First-principles data

compound, space group, system, lab value, theory, remark, result
Pb₂HgSTe₂, #139, at 4.5 gigapascals, -, DFT (PBEsol), -, V/N 28 Å^3/atom
Pd2Zn3, P-3m1, -, -, SevenNet-0 (machine-learned potential), -, V/N 17 Å^3/atom
InGa₃Al₂As₂Sb₄, #1, "P1 chemical order, 36% hetero-pairs", -, DFT (r2SCAN), -, energy measured from that of the P1 ordering with an unlike-pair fraction of 50% 7.228 meV per atom
ZnGeP₂, #160, -, "ZnGeP2 (chalcopyrite, I-42d): band gap = 2.2 eV (0 K, direct)", hybrid DFT (HSE06), -, calculated bandgap energy 0.0 eV
MgPd₅Al₄, #123, -, -, hybrid DFT (HSE06), doubtful: it includes the strain energy of another functional's geometry, E_f -1.0 eV atom⁻¹
Hf₃Sn, #63, -, -, PET-MAD-S 1.6 (machine-learned potential), -, E_f -0.3 eV atom⁻¹
Ca₂CdZnSe₄, #42, -, -, r2SCAN50, -, calculated bandgap energy 5.0 eV
ZnGa₂SnO₆, #146, under uniaxial strain of +3% in the [112̄0] direction, -, hybrid DFT (HSE06), -, electron effective mass 0.24 m_0